Computed values

ZnAlPS (R3m)
functional: GW (G₀W₀@r²SCAN)
calculated band-gap energy: 3.41 eV

francium neptunium fluoride (Fr₂NpF₆) (P3̄m1)
functional: r²SCAN+U
absolute local spin moment on Np including SOC: 2.45 Bohr magnetons
total spin moment M_spin with spin–orbit coupling (SOC): 2.87 μB per formula unit

GdAg₂Zn₃ intermetallic (P6/mmm)
functional: DFT (r2SCAN)
zz component of the Zn electric-field-gradient tensor in its principal axis system: -3.08 ×10²¹ V/m²
EFG asymmetry parameter η at the Zn site: 0.59
size of the Zn NMR quadrupolar coupling CQ: 9.09 MHz
frequency of the uppermost Zn NQR line: 2.57 MHz

Y4PtCu3 (Pmm2)
functional: DFT (r2SCAN)
elastic tensor component C11: 99.2 GPa
elastic tensor component C12: 61.8 GPa
elastic tensor component C13: 66.5 GPa
elastic tensor component C22: 115 GPa
elastic tensor component C23: 67.7 GPa
elastic tensor component C33: 107 GPa

Co₂As₂O₇ (Cm)
functional: r²SCAN+U
average Bader volume of Co: 10.0 Å3
average Bader volume of As: 7.2 Å3
average Bader volume of O: 13.7 Å3

sodium lead cerium sulfide (Na₄PbCe₃S₈) (R3̄m)
functional: DFT (r2SCAN)
μ0M: 0.020 T
spin polarization P at the Fermi energy: 33 %

yttrium zinc rhodium oxide (Y₂ZnRhO₆) (P2₁/c)
functional: DFT (r2SCAN)
net spin moment: 0.00 μB per atom

AsP₃ (Pm)
functional: r²SCAN+rVV10
K/μ: 1.22
longitudinal wave velocity: 5.09 km/s
S-wave velocity VS: 3.19 km/s
mean sound velocity vm: 3.51 km/s
ΘD: 400 K
minimum lattice thermal conductivity: 0.93 W/m-K

Rb₃EuSi₂O₇ (P6₃/mmc)
functional: DFT (r2SCAN)
calculated band-gap energy: 0.58 eV

MgAg₄ intermetallic (I4/m)
functional: DFT (r2SCAN)
free-carrier plasma energy without interband screening: 8.63 eV
minimum principal-axis bare plasma energy ħω_p,min: 8.46 eV
energy of the lowest-lying plasmon: 7.18 eV
negative of the ratio of the real to the imaginary part of the permittivity at 633 nm: 8.2
solar absorptance at zero transmittance: 11 %
visible light transmittance of a 10 nm film: 57 %

MgPd2 (I4/mmm)
functional: DFT (r2SCAN)
free-carrier plasma energy without interband screening: 6.70 eV
negative of the ratio of the real to the imaginary part of the permittivity at 633 nm: 0.49
solar absorptance at zero transmittance: 35 %
visible light transmittance of a 10 nm film: 35 %
spectral width of the hyperbolic regime: 0.00 eV
average interband ε₂ between 800 and 2500 nm: 12

BeCN2 (Cm)
functional: r²SCAN+rVV10
pressure derivative of the band gap: -34.3 meV/GPa
calculated derivative of the band gap with respect to ln V: 1.15 eV
calculated volume deformation potential of the minimum direct band gap: 0.50 eV
bulk modulus: 33.5 GPa

yttrium scandium telluride (Y₄ScTe₅) (I4/m)
functional: r²SCAN+rVV10
zz component of the Y electric-field-gradient tensor in its principal axis system: -0.76 ×10²¹ V/m²
EFG asymmetry parameter η at the Y site: 0.41
zz component of the Sc electric-field-gradient tensor in its principal axis system: 1.17 ×10²¹ V/m²
EFG asymmetry parameter η at the Sc site: 0.00
size of the Sc NMR quadrupolar coupling CQ: 6.25 MHz
frequency of the uppermost Sc NQR line: 1.34 MHz

copper manganese telluride (Cu₄MnTe₄) (I4̄2m)
functional: DFT (r2SCAN)
net spin moment: 0.40 μB per atom

Ba₂MgAu₃ intermetallic (Fmmm)
functional: DFT (r2SCAN)
cell volume per atom: 29.5 Å³/atom

Sc₂Ta intermetallic (C2/m)
functional: DFT (r2SCAN)
Im ε_inter at ħω = 3 eV: 15
Im ε_inter at ħω = 5 eV: 7.3